Simulation summary

Formula & Space group & Case & Theory & Remark & Result \\
\hline
Sn$_2$Si$_6$C$_7$Ge & P3m1 & - & GGA-PBEsol & - & DOS within ~0.4 eV of E$_F$ 0.113 states/eV per atom \\
Ga2S3 & Imm2 & (100) surface, 12.6 Å film & HSE & - & CBM depth below vacuum 3.56 eV \\
MoSeTe & P3m1 & 2D form, 1 layer thick & rev-vdW-DF2 & doubtful & electron effective mass 0.64 m0 \\
Al3N2P & P3m1 & neutral Al vacancy (site 6 of 6), 36-atom cell, from the pure elements & r²SCAN & - & E$_f$ 0.80 eV \\
NaAgClBr & R3m & (11$\bar{2}$0) face, 8.1 Å thick & LDA & doubtful: it includes the strain energy of another functional's geometry & surface energy 0.41 J/m² \\
MoIr$_3$ & Pm$\bar{3}$m & neutral interstitial oxygen atom, iridium-rich, 32 atoms/cell & LDA & doubtful: it includes the strain energy of another functional's geometry & E$_f$ 0.99 eV \\
Mg$_2$AsI & R3m & (11$\bar{2}$0) face, 6.6 Å thick & HSE & doubtful: the cell's symmetry or starting geometry may have kept it from a lower structure & E$_{vac}$ − E$_{VBM}$ 5.33 eV \\
CsPbBr$_2$Cl & P4/mmm & - & GGA-PBEsol & - & mean atomic volume 38.7 Å³/atom \\
L11 NiCu & - & neutral copper vacancy defect, cell size N$_{atoms}$ = 32 & GGA-PBEsol & - & DOS within ~0.4 eV of E$_F$ 1.256 states/eV per atom \\
TiVSi4 & F222 & (110) surface, 8.1 Å film & GGA-PBE & - & E$_{vac}$ − E$_F$ 4.13 eV \\
Mn$_2$V$_2$O$_7$ & C2/m & (110) face, 15.0 Å thick & GGA-PBEsol & - & total magnetic moment per atom 0.91 Bohr magnetons per atom \\
MgAl & R-3m & (11-20) surface, 9.2 Å film & r²SCAN & - & DOS within ~0.2 eV of E$_F$ 0.373 states/eV per atom \\
Co$_3$S$_4$ & I4$_1$/amd & - & r²SCAN+rVV10 & - & DOS within ~0.4 eV of E$_F$ 0.626 states/eV per atom \\
HfZrO4 & P21/c & (001) surface, 5.4 Å film & GGA-PBEsol & - & ⟨d$_{NN}$⟩ 1.960 Å; separation of the film's two opposite outermost atomic planes 4.245 Å; shortest interatomic contact 1.936 Å \\
CsRbH2 & R-3m & (11-20) surface, 10.7 Å film & MACE-MPA-0 (machine-learned potential) & - & surface energy 0.28 J/m² \\
SbTaSe$_4$ & Cm & 2D form, 2-layer-thick film & LDA & - & theoretical energy gap 0.00 eV \\